Calculated properties

At the EAM (force field) level, body-centered cubic Mo (+1.6% (111) biaxial strain, out-of-plane dimension fixed) shows an energy difference ΔE with respect to the unstrained lattice of 14.34 meV/atom and an avg. in-plane stress (+ = tension) of 8.826 GPa.

According to r²SCAN, wolframite-type MgWO$_4$ [P2/c, no. 13] (+1.6% (001) biaxial strain) has an energy difference ΔE with respect to the unstrained lattice of 4.405 meV/atom and an avg. in-plane stress (+ = tension) of 3.904 GPa.

At the r²SCAN level, SiO2 [C2221] (+4.5% uniaxial strain along [001]) (remark: doubtful: the cell's symmetry or starting geometry may have kept it from a lower structure) shows an energy difference ΔE with respect to the unstrained lattice of 4.221 meV/atom and a tension-positive uniaxial stress of 0.377 GPa.

At the PET-OMAD-S+D3(BJ) (machine-learned potential) level, monoclinic Mg$_2$ZnCdSe$_4$ [Cm, no. 8] (+3% (010) biaxial strain) shows an energy difference ΔE with respect to the unstrained lattice of 11.77 meV/atom and an avg. in-plane stress (+ = tension) of 2.546 GPa.

At the r²SCAN level, monoclinic CsRbOsO$_2$F$_4$ [Cm, no. 8] (+1.5% (001) biaxial strain) shows an energy difference ΔE with respect to the unstrained lattice of 1.275 meV/atom and an avg. in-plane stress (+ = tension) of 0.760 GPa.

At the GFN1-xTB (tight binding) level, B4P3Sb [Amm2] (+0.75% uniaxial strain along [100]) shows an energy difference ΔE with respect to the unstrained lattice of 0.654 meV/atom and a tension-positive uniaxial stress of 2.124 GPa.

At the LDA level, rhombohedral Ga$_3$AlAs$_2$Sb$_2$ [R3m, no. 160] (uniaxial strain ∥ [1$\bar{1}$00]: -2%) shows an energy difference ΔE with respect to the unstrained lattice of 2.591 meV/atom and a tension-positive uniaxial stress of -1.768 GPa.

At the PET-OMat-S+D3(BJ) (machine-learned potential) level, tetragonal ZnIn$_2$SnN$_4$ [I$\bar{4}$, no. 82] ([100]–[001] shear strain: +4.5%) shows an energy difference ΔE with respect to the unstrained lattice of 8.169 meV/atom and a τ of 3.952 GPa.

At the r²SCAN level, tetragonal CdSiN$_2$ [I$\bar{4}$2d, no. 122] (-2.25% (001) biaxial strain, out-of-plane dimension fixed) shows an energy difference ΔE with respect to the unstrained lattice of 17.87 meV/atom and an avg. in-plane stress (+ = tension) of -10.97 GPa.

At the SevenNet-0 (machine-learned potential) level, tetragonal Zr$_2$GaSb$_3$ [P$\bar{4}$m2, no. 115] ([100]–[001] shear strain: +3.6%) shows an energy difference ΔE with respect to the unstrained lattice of 1.097 meV/atom and a τ of 0.473 GPa.

According to r²SCAN, monoclinic YHOSe [P2$_1$/m, no. 11] (-1.5% (001) biaxial strain) has an energy difference ΔE with respect to the unstrained lattice of 3.327 meV/atom and an avg. in-plane stress (+ = tension) of -2.143 GPa.

At the MACE-MPA-0 (machine-learned potential) level, triclinic TiAgF$_6$ [P$\bar{1}$, no. 2] (+0.5% (001) biaxial strain) shows an energy difference ΔE with respect to the unstrained lattice of 0.045 meV/atom and an avg. in-plane stress (+ = tension) of 0.088 GPa.

According to PET-OMAD-S (machine-learned potential), rhombohedral Ca$_2$Rh$_3$As [R$\bar{3}$m, no. 166] (+0.5% (0001) biaxial strain) has an energy difference ΔE with respect to the unstrained lattice of 0.580 meV/atom and an avg. in-plane stress (+ = tension) of 1.075 GPa.

According to r²SCAN, rhombohedral ordered Mg$_{0.75}$Zn$_{0.25}$O [R$\bar{3}$m, no. 166] ([1$\bar{1}$00] axis strained by +1.6%, remaining dimensions unchanged) has an energy difference ΔE with respect to the unstrained lattice of 2.344 meV/atom and a tension-positive uniaxial stress of 5.275 GPa.

At the PET-OMAD-S (machine-learned potential) level, trigonal In$_2$Al$_4$P$_3$As$_3$ [P3m1, no. 156] (+2% (0001) biaxial strain, out-of-plane dimension fixed) shows an energy difference ΔE with respect to the unstrained lattice of 9.339 meV/atom and an avg. in-plane stress (+ = tension) of 3.060 GPa.

According to PBEsol, monoclinic Cd$_2$Zn$_2$Se$_3$Te [Pm, no. 6] ([001]–[010] shear strain: +6.75%) has an energy difference ΔE with respect to the unstrained lattice of 6.969 meV/atom and a τ of 1.244 GPa.

At the r2SCAN+D3(BJ) level, orthorhombic Mg$_2$GeO$_4$ [Imma, no. 74] (uniaxial strain ∥ [001]: +2%) shows an energy difference ΔE with respect to the unstrained lattice of 2.433 meV/atom and a tension-positive uniaxial stress of 3.813 GPa.

According to r²SCAN, monoclinic Cs$_2$Ga$_2$As$_2$O [C2/m, no. 12] ([100]–[010] shear strain: +6.75%) has an energy difference ΔE with respect to the unstrained lattice of 8.946 meV/atom and a τ of 1.583 GPa.

At the PBEsol+D3(BJ) level, In4AlSb5 [I-4m2] (+2.25% shear strain between [110] and [001]) shows an energy difference ΔE with respect to the unstrained lattice of 1.528 meV/atom and a τ of 0.658 GPa.

According to PBEsol, rhombohedral ZnIn$_2$TiO$_6$ [R3, no. 146] (uniaxial strain ∥ [0001]: -4.5%) has an energy difference ΔE with respect to the unstrained lattice of 11.21 meV/atom and a tension-positive uniaxial stress of -6.964 GPa.

At the LDA level, triclinic CsKSb$_2$SSe$_3$ [P1, no. 1] (-0.75% (001) biaxial strain) shows an energy difference ΔE with respect to the unstrained lattice of 0.281 meV/atom and an avg. in-plane stress (+ = tension) of -0.187 GPa.

According to rigid-ion Morse (force field), α-PbO2-type GeO2 [Pbcn] (+0.75% biaxial strain in the (001) plane) has an energy difference ΔE with respect to the unstrained lattice of 1.436 meV/atom and an avg. in-plane stress (+ = tension) of 3.250 GPa.

According to AM05, rhombohedral Pb$_2$CdSnSe$_4$ [R3m, no. 160] (uniaxial strain ∥ [0001]: +1.6%) has an energy difference ΔE with respect to the unstrained lattice of 1.024 meV/atom and a tension-positive uniaxial stress of 0.787 GPa.

According to r2SCAN+rVV10, rhombohedral MoS$_2$ (uniaxial strain ∥ [0001]: +3%) has an energy difference ΔE with respect to the unstrained lattice of 1.518 meV/atom and a tension-positive uniaxial stress of 1.050 GPa.